Calculated properties

- TiMoMn4 (No. 216): DFT-r2SCAN E_f 0.03 eV/atom